Simulation summary

gaseous Ni(iPr-amd), name: (N,N'-diisopropylacetamidinato)nickel by G0W0@ωB97X-D3(BJ)//ωB97X-D3(BJ) (remark: not checked against measurements) → binding energy of occupied level 37 (counted from the highest, with levels of like energy grouped) 26.3 eV, binding energy of occupied level 38 (counted from the highest, with levels of like energy grouped) 28.4 eV
gaseous CoFCl(tmeda), name: chlorofluoro(tetramethylethylenediamine)cobalt by G0W0@ωB97X-D3(BJ)//ωB97X-D3(BJ) (remark: not checked against measurements) → binding energy of occupied level 37 (counted from the highest, with levels of like energy grouped) 17.7 eV, binding energy of occupied level 38 (counted from the highest, with levels of like energy grouped) 20.0 eV, binding energy of occupied level 39 (counted from the highest, with levels of like energy grouped) 21.1 eV, binding energy of occupied level 40 (counted from the highest, with levels of like energy grouped) 22.5 eV, binding energy of occupied level 41 (counted from the highest, with levels of like energy grouped) 22.6 eV, binding energy of occupied level 42 (counted from the highest, with levels of like energy grouped) 22.7 eV